First-principles data

Task: estimate the r2SCAN result for an O atom (bonded to 4 In; 3.45 Å from the defect) at interstitial H (charge +1; as a hydroxyl; nearest metals In at 2.5 Å, In at 2.6 Å, In at 2.7 Å, Ga at 2.8 Å and Ga at 2.8 Å) in amorphous In-Ga-O with In:Ga = 1:1 (remark: not checked against measurements; a learned potential made the glass; includes a lasting rearrangement of the glass; without the cell's charged background, about 0.2 eV higher per unit of positive charge; with the core hole its sign may differ).
Answer: O 1s BE shift (initial state only) vs. mean O BE of the defect-free film 0.27 eV and initial-state O 1s core-level shift (CLS) from the same atom's binding energy in the pristine structure 0.21 eV

Q: What does r2SCAN+rVV10 on r2SCAN geometries give for one impact of a neutral 15 eV Ar atom on Si(100)-(2×1), with one F on each dimer atom (incident along the normal, aimed at a point 0.1 Å from the middle of the widest gap between the top atoms, on a line that passes 1.89 Å from Si 1.2 Å below the top and 0.15 Å from Si 2.5 Å below the top, slab at 0 K) (remark: not checked against measurements; one trajectory, not a mean)?
A: The total-energy difference, final state (relaxed slab, departed species at rest) minus initial state (undisturbed slab, free projectile) is 5.66 eV.

Task: estimate the r2SCAN result for an O atom (bonded to 1 In and 2 Zn; 3.70 Å from the defect) at interstitial H (charge -1; as a hydroxyl; nearest metals Zn at 2.5 Å, Zn at 2.5 Å, In at 2.7 Å, In at 2.9 Å and Zn at 3.0 Å) in amorphous In-Zn-O with In:Zn = 1:2 (remark: not checked against measurements; a learned potential made the glass; it may ionize in a larger cell; metals trap two of the electrons, and in HSE06 such forms are almost never as stable as charge +1; includes a lasting rearrangement of the glass; without the cell's charged background, about 0.2 eV higher per unit of positive charge; with the core hole its sign may differ).
Answer: O 1s BE shift (initial state only) vs. mean O BE of the defect-free film -0.63 eV and initial-state O 1s core-level shift (CLS) from the same atom's binding energy in the pristine structure -0.05 eV

Q: What does binary-encounter-Bethe (BEB) theory on G0W0 levels//ωB97X-D3(BJ) give for gaseous CrBr (name: chromium monobromide) (remark: not checked against measurements)?
A: The total electron-impact ionization cross section Q$_{ion}$(70 eV) is 9.39 Å², the total electron-impact ionization cross section Q$_{ion}$(100 eV) is 9.03 Å², the total electron-impact ionization cross section Q$_{ion}$(200 eV) is 7.23 Å², the total electron-impact ionization cross section Q$_{ion}$(500 eV) is 4.34 Å² and the total electron-impact ionization cross section Q$_{ion}$(1000 eV) is 2.66 Å².

Q: What does r2SCAN on r2SCAN+rVV10 geometries give for one Ar atom in amorphous Ga2O3 (at one cell's bottleneck, centred 1.81 Å from the nearest atom of the undisturbed glass, closest contact Ar to O 2.50 Å) (remark: not checked against measurements; a learned potential made the glass; bonds of the glass change; what the saddle joins is unconfirmed; a lower path may be missing; the top is approximate, as no saddle converged)?
A: The percolation barrier for permeation through the glass, measured from the free gas is 5.37 eV and the diffusion energy barrier ΔE$_{diff}$ (top of the easiest pathway through the glass, with the lowest-energy site as zero) is 4.07 eV.

Q: What does r2SCAN give for N on C's site at the perfect screw dislocation in CSi [F$\bar{4}$3m, cubic] (Burgers vector 1/2⟨110⟩, line along ⟨110⟩, core structure: glide set, reconstructed with a double period, one defect per 12.3 Å of line) (remark: this method missed its lab check in Si; for the charge and state that HSE06 prefers)?
A: The defect–dislocation interaction energy at defect charge q = +1, with attraction counted as positive is 0.36 eV.

Q: What does rev-vdW-DF2 give for ZrCl4 adsorbed on Al-terminated D023-ZrAl3(110)?
A: The shortest Zr(adsorbate)–Zr(surface) bond length is 3.03 Å, the minimum adsorbate–surface Zr–Al distance is 3.13 Å, the minimum adsorbate–surface Cl–Al distance is 2.40 Å and the d$_{max}$(Zr-Cl) within the adsorbate is 2.54 Å.

Q: What does PBEsol (partly with r2SCAN force constants) + T-matrix give for a rhodium substitutional in alpha-Ge (defect charge of -1) (remark: not checked against measurements; rough, as its electronic state depends on the k-points; the host's gap nearly or wholly closes in this functional; the force constants are rough; sensitive to a small gap between the defect's levels)?
A: The minimum resonant phonon-scattering frequency, sharp or broad, from the phase shifts δ(ω) is 0.70 THz.

Q: What does r2SCAN on HSE06 geometries give for Cd on In's site next to Cd on In's site in zinc-blende InP [F-43m] (charge -1, spin 1/2, about C2v symmetry, nucleus: In with 4 P at 2.54 to 2.57 Å, 4.88 Å from the atom with the most spin, mean of 4 alike) (remark: probably depends on the cell's size)?
A: The Voronoi spin population of the atom is -0.001 electrons.

Q: What does rev-vdW-DF2 give for the band of the Hf-Cl stretch of Cl bonded to Hf (mixed with the antisymmetric Zn-O stretch of O bonded to Hf and three Zn; one mode per cell) at the reacting site after the step HfCl4 → HfCl3* + Cl* on bare (10$\bar{1}$0) surface of wurtzite ZnO (cell area 1.3 nm²) (remark: such values missed their lab check in r2SCAN+rVV10; the product may have lower forms; less sure, as it couples to atoms that were held)?
A: The harmonic vibrational frequency is 373 cm⁻¹.

Task: estimate the DD-r2SCAN result for Al on Ga's site next to a vacancy of Ga in wurtzite GaN [P63mc] (net spin 3 μB at charge 0 and 2 μB at charge -1) (remark: the spin is unsure).
Answer: configuration coordinate displacement ΔQ for the 0/-1 transition 1.73 amu^½ Å and largest single-atom relaxation between charge states 0 and -1 0.13 Å

Q: What does r2SCAN with a full core hole give for an O atom (of a hydroxyl; neighbours In at 2.20 Å (which has 6 O), In at 2.24 Å (5 O), In at 2.26 Å (5 O); H at 0.980 Å; 0.98 Å from the defect) at interstitial H (charge +1; as a hydroxyl; nearest metals Zn at 2.5 Å, Ga at 2.6 Å, In at 2.6 Å, In at 2.7 Å and In at 2.7 Å) in amorphous oxide with a metal composition of In:Ga:Zn = 2:3:1 (remark: such values missed their lab check; a learned potential made the glass)?
A: The oxygen K-edge absorption threshold shift ΔE relative to the same atom in the absence of the defect is 2.24 eV and the shift of the intensity-weighted mean energy of the O K-edge absorption vs. the same atom with the defect absent is 0.95 eV.

Task: estimate the B3LYP-D4/C-PCM result for the third intermediate in the aqueous cleavage of the Ti-N bond of TiF3-NHTi(OH)3 (a cluster model of the oxidised surface of a nitride of Ti) by H2O2 (keeping its O-O bond) (3 further explicit waters, etchant at 1 mol/L, a path on which the metal first binds the new group; at this point: with the bond whole and a new group other than water on the metal).
Answer: titanium–nitrogen separation along the bond to the leaving group 2.190 Å

Q: What does r2SCAN+rVV10 on rev-vdW-DF2 geometries give for an ordered monolayer of the phosphonic acid C7H9O3P (R-PO(OH)2 → RPO3H* + ½ H2, R = benzyl) on clean aluminum (111) surface (molecular coverage 4.84 nm⁻², 2 per periodic cell) (remark: not checked against measurements)?
A: The work function Φ of the uncoated substrate is 4.16 eV.

Task: estimate the harmonic transition-state theory on r2SCAN+rVV10//rev-vdW-DF2 result for the reaction AlH3(N(CH3)3)* → AlH3* + N(CH3)3* on Al-terminated RuAl(100) precovered with 1.9 dmbd per nm² (1.61 nm² cell, dmbd: 2,3-dimethylbutadiene) (remark: the same calculation in rev-vdW-DF2 missed its lab check on clean surfaces' barriers; only an estimate, as no saddle converged; may be too fast, as any rise to the separated fragments isn't counted).
Answer: log10 k$_{fwd}$ (s⁻¹) at 200 °C 1.7, log10 k$_{fwd}$ (s⁻¹) at 300 °C 3.9, log10 k$_{fwd}$ (s⁻¹) at 400 °C 5.4 and log10 of the probability of reaction per impinging gas molecule at 300 °C, provided the layer does not block it 0.0

Q: What does r2SCAN on r2SCAN+rVV10 geometries give for a surface Pd atom (bonded to 9 Pd, and to O of the adsorbate; level with the adsorbate-free surface's top heavy atom; one of 3 alike) beside reacted H2O2 (split into 2 × OH (on Pd)) on bare Pd(111) surface (adsorption density 0.95 nm⁻²) (remark: other products may be lower)?
A: The ground-state QTAIM charge of Pd is 0.19 e, the q$_{Bader}$(Pd) with the core hole (hole charge included) is 0.31 e and the initial-state ΔBE(Pd 3d5/2) range across like atoms (max − min) is 0.23 eV.